Ti2Lu2O7 (space group C2/m, No. 12), Ca on the Lu site (Ca_Lu), site fraction 1/6 / r²SCAN+D3(BJ) (remark: doubtful: the moment doesn't fit the electron count, so bands are partly filled on this k-mesh) / total spin moment m_s of the cell: 0.872 μB / largest atomic spin magnetic moment: 0.075 μB
IrCa4O6 (space group R-3c, No. 167), Ge on the O site (Ge_O), site fraction 1/24 / DFT-LDA / total spin moment m_s of the cell: 1.998 μB / largest atomic spin magnetic moment: 0.453 μB
ilmenite TiNiO3, Lu on the Ti site (Lu_Ti), site fraction 1/8 / r²SCAN+rVV10 (remark: not the ground state) / total spin moment m_s of the cell: 15 μB / largest atomic spin magnetic moment: 1.641 μB
Fe5Al8 (space group I-43m), Os substituting for Fe (13-fold site), 1 in 10 / r²SCAN (remark: doubtful) / total spin moment m_s of the cell: 16.18 μB
In8N3P2As3 (space group Pm, No. 6), neutral P vacancy defect (v_P) (site 2 of 2), supercell size: 32 atoms / PBEsol+D3 (remark: doubtful) / total spin moment m_s of the cell: 0.004 μB / largest atomic spin magnetic moment: 0.001 μB
BiInPt2Ti2 (space group Fdd2, No. 43), Ag on the Pt site (Ag_Pt), site fraction 1/8 / r²SCAN / total spin moment m_s of the cell: 1 μB / largest atomic spin magnetic moment: 0.821 μB
NiV2F12 (space group P-1), neutral V vacancy, 45-atom cell / r²SCAN (remark: doubtful: the run may have ended in a false, metastable or unconverged electronic or spin state) / total spin moment m_s of the cell: 11 μB
TiAg2K2Se4 (space group C222, No. 21), Ba on the K site (Ba_K), site fraction 1/8 / GGA-PBEsol (remark: doubtful: the moment doesn't fit the electron count, so bands are partly filled on this k-mesh) / total spin moment m_s of the cell: 0.552 μB / largest atomic spin magnetic moment: 0.114 μB
gamma-InSe (space group R3m, No. 160), Fe on the Se site (Fe_Se) (site 1 of 2), site fraction 1/14 / r²SCAN+rVV10 / total spin moment m_s of the cell: 4 μB / largest atomic spin magnetic moment: 3.424 μB
ScGe2TaO8 (space group I-4m2, No. 119), Cl on the O site (Cl_O) (site 1 of 2), site fraction 1/32 / SOGGA / total spin moment m_s of the cell: 0.999 μB / largest atomic spin magnetic moment: 0.272 μB
GaSe, neutral Ga-on-Se antisite in a sheet, 36-atom cell / GGA-PBEsol / total spin moment m_s of the cell: 1 μB / largest atomic spin magnetic moment: 0.121 μB
V2Ni2BaO8 (space group R-3, No. 148), F on the O site (F_O) (site 2 of 2), site fraction 1/32 / r²SCAN / total spin moment m_s of the cell: 1 μB / largest atomic spin magnetic moment: 1.641 μB
Zn2MgS3 (space group P31m, No. 157), As on the S site (As_S) (next to 4 Zn), site fraction 1/18 / r²SCAN / total spin moment m_s of the cell: 0.999 μB / largest atomic spin magnetic moment: 0.251 μB
SnSi11 (space group C222, No. 21), neutral Sn vacancy defect (v_Sn), supercell size: 48 atoms / GGA-PBEsol (remark: doubtful) / total spin moment m_s of the cell: 0.219 μB / largest atomic spin magnetic moment: 0.022 μB
B2 MnPd (space group Pm-3m), Fe substituting for Mn, 1 in 16 / MS-B86bl (remark: doubtful) / total spin moment m_s of the cell: 0.862 μB
LiH2N, Ni on the Li site (Ni_Li) in a sheet, 25% Ni substitution / MS2 / total spin moment m_s of the cell: 1 μB / largest atomic spin magnetic moment: 1.001 μB
zircon-type VGdO4, W on the vanadium site (W_V), 25% W substitution / r²SCAN (remark: doubtful) / total spin moment m_s of the cell: 28.78 μB / largest atomic spin magnetic moment: 6.762 μB
BaFeO6I (space group P312), neutral O vacancy, 27-atom cell / GGA-PBEsol (remark: not the ground state) / total spin moment m_s of the cell: 15 μB / largest atomic spin magnetic moment: 3.841 μB
Y3LaO6 (space group R3, No. 146), Hf on the La site (Hf_La), site fraction 1/4 / BLYP / total spin moment m_s of the cell: 1 μB / largest atomic spin magnetic moment: 0.323 μB
V2Sr3AsO7 (space group Cm, No. 8), far configuration / r²SCAN+D3(BJ)-ATM / total spin moment m_s of the cell: 2 μB / largest atomic spin magnetic moment: 0.391 μB
ScAlN2 (space group P2/m), neutral Sc vacancy (site 1 of 2), 24-atom cell / DFT-LDA (remark: doubtful: the moment doesn't fit the electron count, so bands are partly filled on this k-mesh) / total spin moment m_s of the cell: 2.129 μB / largest atomic spin magnetic moment: 0.376 μB
TaNaO3 (space group Cmcm, No. 63), neutral O vacancy defect (v_O) (site 3 of 3), supercell size: 40 atoms / r²SCAN (remark: doubtful: the moment doesn't fit the electron count, so bands are partly filled on this k-mesh) / total spin moment m_s of the cell: 1.339 μB / largest atomic spin magnetic moment: 0.129 μB
Ru2K4OCl10 (space group I4/mmm, No. 139), Ca on the K site (Ca_K) (12-fold site), 25% Ca substitution / DFT-LDA / total spin moment m_s of the cell: 1 μB / largest atomic spin magnetic moment: 0.327 μB
Al3PAs2 (space group Pm, No. 6), neutral As vacancy defect (v_As) (site 3 of 4), supercell size: 48 atoms / DFT-LDA / total spin moment m_s of the cell: 1 μB / largest atomic spin magnetic moment: 0.371 μB
MnPt7 (space group I4/mmm), neutral Pt vacancy (site 1 of 3), 32-atom cell / GGA-PBEsol (remark: doubtful) / total spin moment m_s of the cell: 0.229 μB
InGa2P3 (space group P3m1), neutral Ga vacancy (site 3 of 4), 36-atom cell / r²SCAN (remark: doubtful: the moment doesn't fit the electron count, so bands are partly filled on this k-mesh) / total spin moment m_s of the cell: 0.875 μB / largest atomic spin magnetic moment: 0.084 μB
CaFAt, Na on the Ca site (Na_Ca) in a sheet, site fraction 1/8 / HISS (remark: doubtful) / total spin moment m_s of the cell: 0.500 μB / largest atomic spin magnetic moment: 0.061 μB
VSrNaF6 (space group P312, No. 149), neutral interstitial Na (Na_i), supercell size: 27 atoms / SOGGA / total spin moment m_s of the cell: 7 μB / largest atomic spin magnetic moment: 2.134 μB
Ga6As5Sb (space group P3m1), neutral As vacancy (site 2 of 5), 36-atom cell / GGA-PBEsol (remark: doubtful) / total spin moment m_s of the cell: 0.241 μB / largest atomic spin magnetic moment: 0.030 μB
Y2BaO4 (space group Fd-3m, No. 227), neutral interstitial Y (Y_i), supercell size: 28 atoms / AM05 (remark: doubtful: the moment doesn't fit the electron count, so bands are partly filled on this k-mesh) / total spin moment m_s of the cell: 0.876 μB / largest atomic spin magnetic moment: 0.135 μB
MgCaGe (space group P31m, No. 157), neutral Ge vacancy defect (v_Ge) (next to 3 Ca and 6 Mg), supercell size: 27 atoms / HISS (remark: doubtful) / total spin moment m_s of the cell: 0.500 μB / largest atomic spin magnetic moment: 0.022 μB
TaGaBa4O8 (space group Cmmm, No. 65), Rb on the Ba site (Rb_Ba) (site 1 of 2), 8.33% Rb substitution / r²SCAN / total spin moment m_s of the cell: 1 μB / largest atomic spin magnetic moment: 0.205 μB